Simulation summary

Compound, Symmetry, Case, Theory, Remark, Result, experimental value
ZnSnS2, P4mm, -, rev-vdW-DF2, -, formation energy per atom -0.41 eV atom⁻¹, -
VNbC2, P-6, -, PBE, -, mean density of states in a window of roughly ±0.4 eV centred on E_F 0.487 states/eV per atom, -
SnGe3S4, Pm, -, rev-vdW-DF2, -, D_calc 4.419 g/cc; average nearest-neighbour interatomic distance 2.481 Å; lattice constant a 4.305 Å; unit-cell parameter b 3.766 Å; unit cell dimension c 10.77 Å; angle between the a and c axes of the conventional cell 90.18 deg, -
AgLiMnS2, I-4m2, -, LDA, not the ground state, mean density of states in a window of roughly ±0.2 eV centred on E_F 0.466 states/eV per atom; degree of spin polarisation around E_F 10.48 %; largest local spin magnetic moment μ_spin 3.596 μB, -
GeSi3, P2_1/m, -, r2SCAN, -, V/N 20.7 Å³ per atom, -
In2MnF4, I4/mmm, -, HSE06, -, computed energy gap 2.50 eV, -
ThPt2Si2, I4/mmm, -3.6% biaxial strain in the (100) plane, PBEsol, -, V/N 17.0 Å³ per atom, -
Al2InGa3As6, P31m, -0.8% biaxial strain in the (0001) plane, HSE06@PBE, -, computed E_g (direct) 1.252 eV, -
rock salt stannous telluride, Fm-3m, -3% biaxial strain in the (001) plane, PBEsol, without LO-TO splitting, highest phonon wavenumber at q = 0 (without LO–TO splitting) 72 cm^-1, "unstrained SnTe (rock salt, Fm-3m): zone-centre TO phonon = 3.2 meV (4 K)"
AlPO4 (aluminium orthophosphate), I-4, -, PBEsol, -, D_calc 2.141 g/cc; lattice constant a 5.050 Å; unit cell dimension c 7.417 Å; average P-site bond length (4 nearest neighbors) 1.533 Å, AlPO4 (phase not stated): density = 2.56 g/cm³ (specific gravity)
Fe3NiO4, Pmmm, -2% biaxial strain in the (001) plane, PET-OMat-S (machine-learned potential), -, elastic strain energy 5.789 meV/atom; ⟨σ_∥⟩ (tension positive) -4.650 GPa, -
MgCd3Te4, Cm, +1.2% biaxial strain in the (010) plane, LDA, -, elastic strain energy 1.954 meV/atom; ⟨σ_∥⟩ (tension positive) 0.780 GPa, -